Zn₃Ta [P6₃/mmc, #194], (0001) face, 15.5 Å slab by r2SCAN -> WF 4.29 eV
FeKAs [P4/nmm, #129] by LDA (remark: doubtful: it includes the strain energy of another functional's geometry) -> ΔE_f -0.35 eV atom⁻¹
BaPdAlSi2 [I-4m2], (100) surface, 6.4 Å film by PBEsol+SOC -> WF 3.66 eV
PtLa₆Se₃S₂ [P1̄, #2] by r2SCAN -> density of states N(E) averaged over approximately E_F ± 0.4 eV 0.588 states/eV per atom
In6NP4As [P3m1], neutral In-on-P antisite (site 4 of 4), 36-atom cell by optB88-vdW -> computed highest occupied to lowest unoccupied eigenvalue gap 0.000 eV
Y2Ir3PdGa4 [C222], Co substituting for Ir (4-fold site), 1 in 9 by PBEsol -> substitutional energy 0.75 eV
Ga₅InNP₄As [R3, #146] by HSE06 -> volume per atom 19.8 Å3/atom
Zn₂Ca₂Sr, slab cut parallel to the (100) plane, around 9 Å in thickness, indices relative to the ordered structure's axes by PBEsol -> density of states N(E) averaged over approximately E_F ± 0.2 eV 1.000 states/eV per atom